Computed values

Within PBEsol, Cu2GaAlO4 in P-3m1 (+1% biaxial strain in the (0001) plane) is found to have a volume of 10.8 Å3/atom.
hexagonal CuIn2GeO6 in P-6m2 (biaxial ε_∥ = -2.4%, (0001) plane) was studied in r2SCAN, where its magnetic moment per atom equals 0.13 μB/atom.